Simulation summary

When Mg$_{Zn}$ in PtAu$_2$Zn (space group P4mm) (1-in-8 replacement) is calculated with r²SCAN+SOC, the average DOS within approximately ±0.4 eV of the Fermi level is 0.305 states/eV per atom.

When V$_{Al}^{0}$ (next to 6 Al, 2 Au and 2 Pd) in PdAu$_2$Al$_6$ (space group C2/m) (45 atoms/cell) is calculated with rSCAN, the average DOS within approximately ±0.4 eV of the Fermi level is 0.328 states/eV per atom.

We ran r²SCAN+SOC on Ti$_3$RhZn$_2$ (space group P4mm) and found that its average DOS within approximately ±0.4 eV of the Fermi level is 0.656 states/eV per atom.

When Hf substituting for Zr in Zr3Au3Cu2 (space group P-62m) (1 in 9) is calculated with SG4, the average DOS within approximately ±0.4 eV of the Fermi level is 0.894 states/eV per atom.

We ran HISS on HfMoCN (space group P31m) and found that its average DOS within approximately ±0.4 eV of the Fermi level is 0.305 states/eV per atom.

When Sb substituting for P in Y8As4P3S (space group R-3m) (1 in 6) is calculated with HSE06, the average DOS within approximately ±0.4 eV of the Fermi level is 0.146 states/eV per atom.

We ran r²SCAN on Sc$_{i}^{0}$ in Ca$_2$ScAg$_3$ (space group P4/mmm) (24 atoms/cell) and found that its average DOS within approximately ±0.4 eV of the Fermi level is 0.693 states/eV per atom.

We ran PBEsol on a neutral Y vacancy (12-fold site) in Y5AgCu2 (space group I4/mcm) (32-atom cell) and found that its average DOS within approximately ±0.4 eV of the Fermi level is 1.198 states/eV per atom.